Calculated properties

Task: estimate the PBEsol result for Pb2Sn4BeCdTe8 (Fmmm).
Answer: formation energy -0.23 eV/atom

Q: What does PBEsol give for gamma-MoNi3 (under biaxial strain of +2.4% in the (001) plane, other dimensions fixed)?
A: The density of states within about 0.2 eV of the Fermi level is 0.864 states/eV per atom, the energy relative to the unstrained cell is 22.86 meV/atom and the mean in-plane stress, positive in tension is 12.52 GPa.

Task: estimate the PET-OMAD-S+D3(BJ) (machine-learned potential) result for M'-yttrium tantalate (under +1.2% shear between [010] and [001]).
Answer: energy relative to the unstrained cell 0.326 meV/atom and shear stress 0.736 GPa

Q: What does r²SCAN give for Y4Hf3Ti3O18 (Cm)?
A: The volume is 12.9 Å³/atom.